BaCaBiBr [R-3m], -4.5% [1-100] uniaxial strain, lateral dimensions fixed | WC | hole mass (harmonic mean over directions) 1.080 m_e
KNbS₂ [P-6m2] | DFT (r2SCAN) | hole mass (harmonic mean over directions) 0.529 m_e | shear modulus (Hill average) 48.95 GPa | Young's modulus (Hill average) 121.2 GPa | elastic constant C11 146.6 GPa | elastic constant C12 51.96 GPa
LaAgO₃ [Ama2] | r2SCAN0 | calculated band gap 3.65 eV
Co₂AuCu₂In [P3m1], external pressure of 8 GPa | DFT (PBEsol) | volume 12.8 Å³ per atom
C₆H₁₆O₁₄ [P-1] | rVV10 | hole mass (harmonic mean over directions) 1.843 m_e
Co₇Al [Fm-3m], +0.8% biaxial strain parallel to (001) | PBEsol+DMFT | largest lasting moment of a d shell in the paramagnet 0.751 μB | largest instantaneous moment of a d shell 1.651 μB | mass enhancement of the quasiparticles 2.106
Ru₅InAl₄ [P4/mmm] | DFT (PBEsol) | volume 13.8 Å³ per atom
Sc6CuTeSe [P-6] | rMS-RPBEl | density of states within about 0.4 eV of the Fermi level 1.029 states/eV per atom
Ta2In2C [R-3m] | r2SCAN+SOC | density of states within about 0.2 eV of the Fermi level 0.372 states/eV per atom
HgZnSeTe [P3m1] | Stillinger-Weber (force field) (remark: without LO-TO splitting) | highest zone-center phonon frequency 302 cm⁻¹
MgSnO₂ [Pmn2₁], at the lattice parameters of CdSnO₂ | DFT (r2SCAN) (remark: doubtful) | mean electron effective mass 0.60 electron masses
Fe2Ni3Cu [P4/mmm], +1.5% biaxial strain in the (110) plane, other dimensions held | DFT (r2SCAN) | net magnetic moment 1.25 μB per atom
La3TaSe7 [Cmcm] | DFT (PBEsol) | mean electron effective mass 0.24 electron masses
NiIr₂Cu₂₁ [P2/m] | DFT (r2SCAN) | formation energy 0.05 eV per atom
MoMnOsZn [F-43m] | TM (remark: doubtful: it includes the strain energy of another functional's geometry) | formation energy 0.12 eV per atom
CrSeS [P3m1], at the lattice parameters of VSeS | LDA (VWN) | density of states within about 0.2 eV of the Fermi level 0.871 states/eV per atom | mean Fermi velocity 2.144 10⁵ m/s | spin polarisation near the Fermi level 71.13 % | largest spin moment on one atom 2.080 μB